Q: What does GGA-PBEsol give for Na<sub>2</sub>LaYSe<sub>4</sub> [P2/m]?
A: The calculated E<sub>g</sub> is 1.88 eV.